compound  symmetry  system  functional  result
AuCrTe2  P-3m1  -1% equibiaxial strain in (11-20)  DFT (PBE)  perpendicular strain ε⊥ along the (11-20) normal 1.295 %
Si3GeN4SeO  P1  P1 ordered phase, 42% dissimilar pairs  DFT (PBEsol)  volume 13.2 Å³/atom